Calculated properties

Within DFT (r2SCAN), Al$_{7}$Cu$_{5}$Pu in Imm2 is found to have a charge-current spin polarization P$_{j}$ (majority spin positive) of 0.00 %, a smallest unscreened plasma frequency for any polarisation direction of 2.75 eV, a largest plasma energy ħω_p along any direction of 3.81 eV, a resistivity–mean free path product of 24.3 10⁻¹⁶ Ω m², a ρλ figure of merit along the optimum axis of 18.8 10⁻¹⁶ Ω m² and a resistivity scaling figure of merit ρ$_{0}$ × λ (worst axis) of 30.2 10⁻¹⁶ Ω m².

Within r2SCAN+rVV10, the (100) Cd$_{3}$Ti$_{3}$O surface in Fd-3m (remark: perhaps lowered by a distortion) is found to have a specific surface energy of 1.22 J m-2.

Within r2SCAN+rVV10, RbMgCl3 in P63/mmc is found to have a mean atomic volume of 25.2 Å^3/atom.

Within DFT (PBEsol), Zr$_{6}$ON in R32 is found to have an E$_{f}$ of -1.25 eV per atom.

Within a hydrogen-like model (on r2SCAN's band mass), interstitial Al in BaSr2O3 in P-3m1 (remark: a hydrogen-like estimate) is found to have a donor ionization energy of 0.01 eV and a deepest defect transition level, from the nearer of the VBM and CBM of 0.11 eV.

Within DFT (r2SCAN), BaAsF$_{10}$B in Pnma is found to have a net magnetization of 0.00 μB per atom.

K4ZnAs2 in R-3m was studied in HSE06+D3, where its net magnetization equals 0.00 μB per atom.

Within RPBE, the (01-18) Ti$_{4}$C$_{2}$ON surface in R-3m is found to have a non-dissociative N$_{2}$ adsorption energy with the RPBE functional of -0.23 eV.

Within hybrid DFT (HSE06), Nb$_{8}$YGd$_{7}$O$_{32}$ in C2 is found to have a calculated E$_{gap}$ with SO coupling of 5.24 eV.

Within hybrid DFT (HSE06), perovskite PbCaO$_{3}$ is found to have a calculated E$_{g}$ (direct) of 1.76 eV, a crystal density of 7.24 g/cm^3 and a formation energy ΔE$_{cp}$ relative to the most competing phases of 26 meV atom⁻¹.

Au$_{3}$Hf$_{5}$ in P4/mmm was studied in DFT (r2SCAN) (remark: the magnetic order is undecided), where its largest site-resolved magnetic moment equals 0.39 μB, its μ_0M_s equals 0.00 T, its abs((N_↑ − N_↓)/(N_↑ + N_↓)) at E$_{F}$ equals 0.00 % and its energy of the lowest non-ferromagnetic order relative to the ferromagnetic state equals 0.0 meV per magnetic atom.

Al$_{2}$Co$_{3}$Si in P-3m1 was studied in DFT (r2SCAN), where its mean atomic volume equals 11.0 Å^3/atom.